Simulation summary

InBi2SbS6 in Cm by HSE06@PBE → calculated band gap 1.66 eV